Computed values

PBEsol predicts that F diffusion in bulk W (remark: the same calculation in r2SCAN missed its lab check) has an energy of F in the substitutional position above its ground-state configuration there of 0.00 eV and an energy penalty for interstitial occupancy by F relative to its most stable state there of 0.68 eV.